{"formula": "Co2NiCuN", "sg": "P4/mmm", "xc": "r²SCAN", "modulus of the nickel nuclear quadrupole coupling e²Qq/h [MHz]": 17.7, "position of the highest-frequency peak in the nickel NQR spectrum [MHz]": 8.83, "Vzz(Cu) [×10²¹ V/m²]": 0.21, "asymmetry parameter of the electric field gradient at Cu": 0.00, "modulus of the copper nuclear quadrupole coupling e²Qq/h [MHz]": 1.11, "position of the highest-frequency peak in the copper NQR spectrum [MHz]": 0.555}
{"formula": "Ca2AlCrO5", "sg": "Ima2, No. 46", "xc": "r²SCAN+U", "modulus of the aluminum nuclear quadrupole coupling e²Qq/h [MHz]": 8.54, "position of the highest-frequency peak in the aluminum NQR spectrum [MHz]": 2.56, "Vzz(Cr) [×10²¹ V/m²]": 5.58, "asymmetry parameter of the electric field gradient at Cr": 0.19, "modulus of the chromium nuclear quadrupole coupling e²Qq/h [MHz]": 20.2, "position of the highest-frequency peak in the chromium NQR spectrum [MHz]": 10.2}
{"formula": "C15H11IO2S", "sg": "P-1, No. 2", "xc": "r²SCAN+rVV10", "modulus of the iodine nuclear quadrupole coupling e²Qq/h [MHz]": 1804, "position of the highest-frequency peak in the iodine NQR spectrum [MHz]": 541}
{"formula": "Ba3Gd(BO3)3", "sg": "R-3, No. 148", "xc": "r²SCAN", "modulus of the boron nuclear quadrupole coupling e²Qq/h [MHz]": 2.59, "position of the highest-frequency peak in the boron NQR spectrum [MHz]": 1.30}